DFT results

Crystal	System	Theory	Remark	all-O-site mean energy relative to the global minimum found, q = +1 [eV]	σ(E) across all O sites at charge +1 [eV]
interstitial H in amorphous In-W oxide (In:W = 5:1)	165-atom sample no. 5	r²SCAN	a learned potential made the glass; not checked against measurements	0.62	0.33